## LaCuSbS (R-3m, No. 166)
r²SCAN results
electronic DOS in a window of about ±0.2 eV centered on the Fermi energy: 0.419 states/eV per atom

## zinc blende CoN, +2% biaxial strain in the (110) plane
r²SCAN results
electronic DOS in a window of about ±0.2 eV centered on the Fermi energy: 0.722 states/eV per atom
⟨v_F⟩: 4.900 10⁵ m/s
ΔE vs. the undeformed cell: 6.533 meV per atom
mean in-plane normal stress in the tension-positive convention: 5.800 GPa

## Ta3Cr4 (I4/mmm, No. 139), on the lattice of Ta3Nb4
r²SCAN results
electronic DOS in a window of about ±0.2 eV centered on the Fermi energy: 1.114 states/eV per atom
spin polarization P close to the Fermi level: -33.63 %
maximum spin magnetic moment on a single atom: 3.373 μ_B

## Co3Pt2Ni (P3m1, No. 156)
GGA-PBEsol results
electronic DOS in a window of about ±0.2 eV centered on the Fermi energy: 1.018 states/eV per atom
spin polarization P close to the Fermi level: -64.60 %
maximum spin magnetic moment on a single atom: 1.902 μ_B

## Ru3CoAgAl4 (Fmm2, No. 42)
GGA-PBEsol results
remark: doubtful: the average over energy may be far from the value at the Fermi level itself, and can even change the other way
electronic DOS in a window of about ±0.2 eV centered on the Fermi energy: 0.770 states/eV per atom

## Ir2B3 (P63/mmc), on the lattice of Co2B3
MS-B86bl results
electronic DOS in a window of about ±0.2 eV centered on the Fermi energy: 0.242 states/eV per atom

## ZrAgSi2 (P4/nmm, No. 129)
r²SCAN results
electronic DOS in a window of about ±0.2 eV centered on the Fermi energy: 0.415 states/eV per atom
Hill-averaged shear modulus G_H: 76.41 GPa
Young's modulus (Voigt–Reuss–Hill average): 190.4 GPa
stiffness matrix element C11: 222.1 GPa
stiffness matrix element C12: 106.5 GPa
stiffness matrix element C13: 78.55 GPa

## Li3PdGa2Al3 (P-62m, No. 189)
r²SCAN results
remark: doubtful
electronic DOS in a window of about ±0.2 eV centered on the Fermi energy: 0.271 states/eV per atom

## TiTe2 (P63mc)
mBEEF results
electronic DOS in a window of about ±0.2 eV centered on the Fermi energy: 0.424 states/eV per atom

## CoAu3 (I4/mmm, No. 139)
PBEsol+SOC results
remark: not the ground state
electronic DOS in a window of about ±0.2 eV centered on the Fermi energy: 1.258 states/eV per atom
maximum spin magnetic moment on a single atom: 1.749 μ_B
largest orbital moment magnitude on any atom: 0.096 μ_B

## CaMgGa4 (P6/mmm, No. 191)
SCAN+rVV10 results
electronic DOS in a window of about ±0.2 eV centered on the Fermi energy: 0.381 states/eV per atom

## NbPt2 (Immm)
WC results
electronic DOS in a window of about ±0.2 eV centered on the Fermi energy: 0.548 states/eV per atom
⟨v_F⟩: 6.127 10⁵ m/s

## Ba2CuO3 (Immm, No. 71)
SCAN+rVV10 results
electronic DOS in a window of about ±0.2 eV centered on the Fermi energy: 0.115 states/eV per atom

## Cr3Ge (Pm-3n), -0.5% uniaxial strain along [111]
AM05 results
electronic DOS in a window of about ±0.2 eV centered on the Fermi energy: 0.743 states/eV per atom
ΔE vs. the undeformed cell: 0.328 meV per atom
longitudinal stress in uniaxial tension (+) or compression (−): -1.769 GPa

## ZrNbN (P4/nmm, No. 129)
HSE results
electronic DOS in a window of about ±0.2 eV centered on the Fermi energy: 0.323 states/eV per atom
Hill-averaged shear modulus G_H: 116.2 GPa
Young's modulus (Voigt–Reuss–Hill average): 296.6 GPa
stiffness matrix element C11: 347.4 GPa
stiffness matrix element C12: 135.5 GPa
stiffness matrix element C13: 150.8 GPa

## Pd3S (Cmcm, No. 63), +3% uniaxial strain along [100]
BLYP results
electronic DOS in a window of about ±0.2 eV centered on the Fermi energy: 0.419 states/eV per atom

## Nb3In (P63/mmc, No. 194)
BLYP results
electronic DOS in a window of about ±0.2 eV centered on the Fermi energy: 1.307 states/eV per atom

## Mg2CoZn3 (R-3m), +2.4% shear strain between [11-20] and [1-100]
GGA-PBEsol results
electronic DOS in a window of about ±0.2 eV centered on the Fermi energy: 0.509 states/eV per atom
ΔE vs. the undeformed cell: 1.478 meV per atom
shear stress component: 1.320 GPa

## Nb6WPd (I4/mmm)
r2SCAN+D3(BJ)-ATM results
electronic DOS in a window of about ±0.2 eV centered on the Fermi energy: 0.721 states/eV per atom

## W6S3O (Amm2, No. 38)
SCAN results
electronic DOS in a window of about ±0.2 eV centered on the Fermi energy: 0.707 states/eV per atom

## U3RuRh2Sn3 (P-6, No. 174), +1.5% biaxial strain in the (0001) plane, other dimensions held
GGA-PBEsol results
electronic DOS in a window of about ±0.2 eV centered on the Fermi energy: 1.939 states/eV per atom
spin polarization P close to the Fermi level: 86.41 %
maximum spin magnetic moment on a single atom: 1.873 μ_B
ΔE vs. the undeformed cell: 8.352 meV per atom
mean in-plane normal stress in the tension-positive convention: 4.332 GPa

## hexagonal Mn3Ge (P63/mmc, No. 194), +1.5% uniaxial strain along [0001]
LDA+SOC results
electronic DOS in a window of about ±0.2 eV centered on the Fermi energy: 1.575 states/eV per atom
maximum spin magnetic moment on a single atom: 2.011 μ_B
largest orbital moment magnitude on any atom: 0.028 μ_B
measured: unstrained Mn3Ge (hexagonal, P63/mmc): ordered moment 2 μB (for Mn, neutron diffraction)

## V4PbC2As (P-6m2, No. 187)
HSE results
electronic DOS in a window of about ±0.2 eV centered on the Fermi energy: 0.493 states/eV per atom
Hill-averaged shear modulus G_H: 89.90 GPa
Young's modulus (Voigt–Reuss–Hill average): 230.2 GPa
stiffness matrix element C11: 286.9 GPa
stiffness matrix element C12: 110.6 GPa
stiffness matrix element C13: 122.5 GPa

## UCoGa (P-62m), +0.8% biaxial strain in the (0001) plane
GGA-PBEsol results
electronic DOS in a window of about ±0.2 eV centered on the Fermi energy: 1.433 states/eV per atom
spin polarization P close to the Fermi level: 51.83 %
maximum spin magnetic moment on a single atom: 1.070 μ_B
ΔE vs. the undeformed cell: 1.191 meV per atom
mean in-plane normal stress in the tension-positive convention: 1.334 GPa

## Co2Pt7 (P-31m, No. 162)
HSE results
electronic DOS in a window of about ±0.2 eV centered on the Fermi energy: 0.450 states/eV per atom
spin polarization P close to the Fermi level: -24.30 %
maximum spin magnetic moment on a single atom: 2.471 μ_B

## Pd2Te3 (R-3m, No. 166)
optB88-vdW results
electronic DOS in a window of about ±0.2 eV centered on the Fermi energy: 0.574 states/eV per atom

## orthorhombic CrB, +1.5% shear strain between [001] and [100]
GGA-PBEsol results
electronic DOS in a window of about ±0.2 eV centered on the Fermi energy: 0.665 states/eV per atom
⟨v_F⟩: 3.414 10⁵ m/s
ΔE vs. the undeformed cell: 1.704 meV per atom
shear stress component: 4.471 GPa

## Cd2Pb2Sb3P (C2, No. 5)
GGA-PBEsol results
electronic DOS in a window of about ±0.2 eV centered on the Fermi energy: 0.109 states/eV per atom

## Mg2NiCd (Fm-3m, No. 225), on the lattice of Mg2NiCu
AM05 results
electronic DOS in a window of about ±0.2 eV centered on the Fermi energy: 0.347 states/eV per atom
⟨v_F⟩: 9.109 10⁵ m/s
maximum spin magnetic moment on a single atom: 0.000 μ_B

## Ta2Ir5Co (Amm2, No. 38), +0.5% biaxial strain in the (001) plane
r²SCAN results
electronic DOS in a window of about ±0.2 eV centered on the Fermi energy: 0.440 states/eV per atom
ΔE vs. the undeformed cell: 1.470 meV per atom
mean in-plane normal stress in the tension-positive convention: 3.314 GPa

## Co7Ge (Pmm2)
GGA-PBEsol results
electronic DOS in a window of about ±0.2 eV centered on the Fermi energy: 1.165 states/eV per atom
spin polarization P close to the Fermi level: -61.13 %
maximum spin magnetic moment on a single atom: 1.647 μ_B

## Sc4Co3 (R-3m, No. 166), on the lattice of Sc4Ir3
DFT-LDA results
electronic DOS in a window of about ±0.2 eV centered on the Fermi energy: 0.710 states/eV per atom